{"compound": "TaN", "space_group": "P-6m2", "system": "P trapped at a vacancy of Ta, P next to 2 N", "method": "DFT (r2SCAN)", "smallest ħω of the three localized P modes in a rigid host lattice [meV]": 22, "intermediate ħω of the three localized P modes in a rigid host lattice [meV]": 31, "vibrational quantum hν of P in a rigid host (stiffest of three modes) [meV]": 37}